Computed values

| Compound | Space group | System | Theory | Remark | Result |
|---|---|---|---|---|---|
| zinc-blende InP | - | H<sub>i</sub>–S<sub>P</sub> center, charge 0, atom: In with 3 P at 2.55 Å and 1 S at 2.58 Å, 2.6 Å from the defect | DFT (r2SCAN) | - | ground-state Bader charge of In 0.89 e; In Bader charge variation ΔQ with respect to the perfect lattice 0.07 e |
| H<sub>2</sub>SO<sub>5</sub>-mediated oxidation of the SiGe model compound GeH(SiH<sub>3</sub>)<sub>2</sub>–H at the Ge–H bond in water | - | +3 explicit H2O, [preassociated etchant] = 1 M, one-step oxidation | ωB97M-V/C-PCM//B3LYP-D4 | this method missed its lab check; the change with temperature is unreliable; B3LYP-D4 and ωB97M-V disagree, so the saddle may be misplaced; probably too high, as this functional overestimates saddles with a long O-O bond; ωB97M-V's barriers for Ge and SiGe are far above those from measured etch rates | log₁₀(k<sub>TST</sub>/s⁻¹) per bond (80 °C, [preassociated etchant] = 1 M) -9.9; log₁₀(k<sub>TST</sub>/s⁻¹) per bond (130 °C, [preassociated etchant] = 1 M) -8.1 |
| AlCTa<sub>2</sub> | #194 | osmium diffusing by the vacancy mechanism, substitutional on the Al site, paired with V_Al | optB86b-vdW on r²SCAN geometries | not checked against measurements; the host rearranges differently round the pair and the lone vacancy | solute–vacancy binding energy (positive = attractive) 0.05 eV |
| (0001)-oriented wurtzite-phase ZnO, surface-hydroxylated to 5.6 bridging OH groups/nm² | - | C atom (in C10H14InO4; bonded to O and 2 C; one of 4 alike) of the adsorbed product of the step O-H* + In(acac)3 → O-In(acac)2* + Hacac, 0.92 nm⁻² coverage | PBEsol ΔSCF on r²SCAN+rVV10 geometries | not checked against measurements; the slab has an unscreened polarization field; the product may have lower forms; less sure, as electrons probably drifted into a level that the hole pulls down | core-level C 1s binding-energy shift (relative to C bonded to O and 2 C in gaseous In(acac)3) -1.77 eV |
| hydroxylated (101) face of α-cristobalite SiO<sub>2</sub> with 4.9 OH nm⁻² present as single silanols | - | band of the bend of OH bonded to Si (mixed with the Si-O stretch of OH bonded to Si; motion of the slab's own bonds; 3 modes per cell) at the reacting site before the step O-H* + Hf(OMe)4 → O-Hf(OMe)3* + MeOH, 1.6 nm² surface cell | DFT (PBEsol) | not checked against measurements | IR intensity per cell with the field normal to the surface 44 km/mol |
| anatase-type TiO<sub>2</sub> doped with 1 Ti-site Lu and 1 O-site F per 16 formula units | - | lowest-energy ordering among those searched, stress-free, space group Pm, ideal anatase axes with a ≤ b, single domain at 0 K, strain fixed | r²SCAN+rVV10 with PBEsol's Born charges and ε∞ | this method missed its lab check; functionals disagree on whether it's polar; the cell is polar, so this may be a frozen ferroelectric's response | b-axis relative permittivity between −1 and +1 MV/cm 80.1; induced dipole moment per unit volume along b at 1 MV/cm (dielectrically stiffer sense) 6.04 μC/cm2; energy storage density at 1 MV/cm along b, in the stiffer direction 2.79 J/cm³; induced polarisation along the b axis at 1 MV/cm (softer polarity) 7.97 μC/cm2; energy storage density at 1 MV/cm along b, in the softer direction 2.91 J/cm³ |
| isolated manganese adatom on an unsupported 2H-WS<sub>2</sub> monolayer | - | - | r²SCAN+rVV10 | not checked against measurements | E<sub>f</sub> (q = 0) vs. α-Mn 2.64 eV |
| outward diffusion of O at the Si/Ti-terminated Ti5Si3(0001) surface | - | the most weakly bound atom of an adsorbed layer of 10.4 O atoms/nm² (5 per cell), with the others left on the surface, from its most stable site 2.15 to 4.3 Å deep to that up to 2.15 Å deep | r²SCAN+rVV10 + harmonic transition-state theory on rescaled rev-vdW-DF2 geometries and vibrations | not checked against measurements; the slab may have a lower magnetic state | log10 of the rate coefficient in 1/s at 200 °C -17.9; log10 of the rate coefficient in 1/s at 300 °C -12.5; log10 of the rate coefficient in 1/s at 400 °C -8.8 |
| O<sub>4</sub>SiZr | #141 | diffusion of interstitial nickel, path: the lowest for long-range travel along one line, charge +2 | DFT (PBEsol) | not checked against measurements | activation barrier for hopping 0.68 eV; migration volume ΔV<sub>m</sub> = ∂E<sub>m</sub>/∂P 2.2 Å^3 |
| 0.25 ML O(fcc)/Ir(111)-(2×2) | - | N atom (in C3H9AlN; bonded to 3 C and Al) of reacted AlH3(NMe3) (split into C3H11AlN (on Ir and O) and H (on Ir)), 0.98 nm⁻² coverage | r²SCAN+rVV10 | other products may be lower | d_N-C 1.49 angstrom; d_N-Al 1.99 angstrom; height relative to the topmost heavy atom of the surface before adsorption 2.6 angstrom |
| gas-phase dissociation CoCp(CO)(NCMe)⁻ (in loosely held pieces) → Co(CO)(NCMe)⁻ (rearranged) + Cp | - | NCMe: acetonitrile | ωB97M-V//ωB97X-D3(BJ) | not checked against measurements; the double hybrid and the other functionals disagree; the ion may have a lower form; spin-contaminated; a ground state's spin is unsure | energy of dissociation at 0 K 3.15 eV |
| the reaction Al(CH3)3F* + WOF3* → Al(CH3)2F* + WO(CH3)F3* on W(110) | - | - | rev-vdW-DF2 | this method missed its lab check; a pose with a barely broken bond is lower; a lower path, on which other bonds change too, may exist; further bonds break past the saddle | activation energy relative to the separately adsorbed reactants 1.48 eV |
| Re | P63/mmc | free-standing 0.89 nm thick (0001) film, 4 atomic layers, 300 K, current along [11-20] | DFT (r2SCAN) | not checked against measurements | ballistic-limit G/W 12.5 G₀/nm; ballistic conductance per unit cross-sectional area 1.09 ×10¹⁵ S/m²; specific ballistic conductance (G/A) divided by its bulk value 0.978; conductivity relative to bulk at the same constant relaxation time 1.22 |
| gaseous CoCp(chd) | - | name: (1,3-cyclohexadiene)(cyclopentadienyl)cobalt | r²SCAN-D4//ωB97X-D3(BJ) | not checked against measurements; the double hybrid and the other functionals disagree | vertical ionisation energy (VIE) 6.67 eV; IP_ad 6.31 eV; adiabatic electron affinity (AEA) -0.09 eV; vertical electron detachment energy of the anion 0.27 eV |
| Ru | #194 | yttrium diffusing by the vacancy mechanism, substitutional on the Ru site, paired with V_Ru | RPBE on r²SCAN geometries | not checked against measurements | barrier to migration parallel to the (001) plane 2.16 eV; upper bound on the barrier to 3D long-range migration, E<sub>m</sub> 2.18 eV; solute–vacancy binding energy (positive = attractive) 0.88 eV |
| dissociation of adsorbed Si<sub>3</sub>H<sub>8</sub> into adsorbed SiH<sub>3</sub>SiHSiH<sub>3</sub> and H on the I-covered, Si-terminated Mo<sub>3</sub>Si(110) surface (5.9 I nm⁻²) | - | supercell area of 1.35 nm² | harmonic transition-state theory on r²SCAN+rVV10//rev-vdW-DF2 | the same calculation in rev-vdW-DF2 missed its lab check on clean surfaces' barriers; it may split as it lands; the layer rearranges into a higher form than its reference, and a lower one may exist | log10 of the forward rate constant in s⁻¹ at 200 °C -1.1; log10 of the forward rate constant in s⁻¹ at 300 °C 0.9; log10 of the forward rate constant in s⁻¹ at 400 °C 2.2 |